DFT results

According to rev-vdW-DF2, SiIOCH(CH2N(CH3)2)(CH3) adsorbed on Ni/Si-terminated NiSi(010) (axes b < a < c) (remark: some starts fell apart, so it may be short-lived) has an O-Si bond length of the adsorbed species of 1.68 Å and a Si-I bond length of the adsorbed species of 2.56 Å.